First-principles data

DFT (r2SCAN) gives Cu2PdAuO4 in Pnnm a calculated density of 8.44 g/cc, a decomposition energy (negative if stable) of 73 meV/atom, an E$_{coh}$ per atom of 3.86 eV per atom and a D(E$_{F}$) of 0.10 per eV per atom.
DFT (r2SCAN) predicts that In$_{4}$TiRu(BO$_{3}$)$_{6}$ in P$\bar{1}$ has a calculated density of 5.28 g/cc and an E$_{coh}$ per atom of 5.91 eV per atom.
DFT (r2SCAN) predicts that NiIrSi2 in Pmn21 has a calculated density of 9.63 g/cc, a decomposition energy (negative if stable) of 0 meV/atom, an E$_{coh}$ per atom of 5.92 eV per atom and a D(E$_{F}$) of 0.15 per eV per atom.
r2SCAN+rVV10 gives Cs$_{3}$Al$_{2}$H$_{3}$F$_{6}$ in R$\bar{3}$c a calculated density of 4.08 g/cc, a decomposition energy (negative if stable) of 4 meV/atom and an E$_{coh}$ per atom of 4.10 eV per atom.
DFT (r2SCAN) predicts that Sr$_{3}$Ga$_{2}$SnGe$_{3}$O$_{14}$ in P321 has a calculated density of 5.13 g/cc, a decomposition energy (negative if stable) of 2 meV/atom and an E$_{coh}$ per atom of 5.17 eV per atom.
DFT (r2SCAN) predicts that Mn$_{2}$CoGe in P4/nmm has a calculated density of 7.87 g/cc, a decomposition energy (negative if stable) of 30 meV/atom, an E$_{coh}$ per atom of 3.96 eV per atom and a D(E$_{F}$) of 0.45 per eV per atom.
DFT (r2SCAN) predicts that Sc$_{3}$HfSiO$_{4}$(AsO$_{4}$)$_{3}$ in P$\bar{4}$m2 has a calculated density of 5.02 g/cc, a decomposition energy (negative if stable) of 20 meV/atom and an E$_{coh}$ per atom of 5.91 eV per atom.
DFT (r2SCAN) predicts that SmMgSi in I4/mmm has a calculated density of 4.92 g/cc, a decomposition energy (negative if stable) of 26 meV/atom and a D(E$_{F}$) of 0.43 per eV per atom.